Simulation summary

Crystal, Symmetry, Case, Theory, Remark, Result
RhNiSi2, P4mm, "Ni-site Pt (PtNi), 1 out of 8", PBEsol, -, substitution energy -0.21 eV
Ir2CoNi, I-4m2, -, HSE06, -, "near-Fermi-level density of states (DOS, window half-width ≈ 0.2 eV) 0.689 states/eV per atom; Fermi velocity averaged over the Fermi surface 4.631 10⁵ m/s"
Zr5Se4, I4/m, -, PET-MAD-S 1.6 (machine-learned potential), -, frequency of the lowest Γ-point optical mode (negative values denote imaginary frequencies) 85.47 1/cm
TaCrGe, P-62m, -, r2SCAN, -, enthalpy of formation -0.17 eV per atom
Ti3SiO8, Pm, "neutral O vacancy (site 3 of 8), 24-atom cell", HSE06, -, theoretical HOMO-LUMO energy gap ΔEHL 2.442 eV
In2GaAl2As5, C2, -, r²SCAN-L, -, mh* (harmonic average over directions) 0.162 m₀
Ca2HFBrCl, I212121, -, rVV10, -, GH 19.99 GPa; isotropic Young's modulus in the Voigt–Reuss–Hill (VRH) scheme 49.79 GPa; frequency of the highest optical mode at Γ in the computed cell 989.4 1/cm; energy relative to the composition-weighted average of Ca2HFBr2 and Ca2HFCl2 in their P-4m2 forms 10.26 meV atom⁻¹; VRH Poisson's ratio 0.245
K4AgCl5, I4, "(100) surface, 9.5 Å film", HSE06, -, electron affinity 1.62 eV
Ba4SbBiO, I4mm, -, PBEsol, -, frequency of the lowest Γ-point optical mode (negative values denote imaginary frequencies) 45.37 1/cm
Pb3Sn2Se2Te3, R3m, "(11-20) face, t_film = 8.8 Å", rSCAN, doubtful: it includes the strain energy of another functional's geometry, specific surface energy 0.25 J/m^2
Li2Ga2SeTe3, C2, -, PBEsol, -, enthalpy of formation -0.65 eV per atom
RhPd3Ge4, Pm, -, r2SCAN, -, "near-Fermi-level density of states (DOS, window half-width ≈ 0.4 eV) 0.270 states/eV per atom"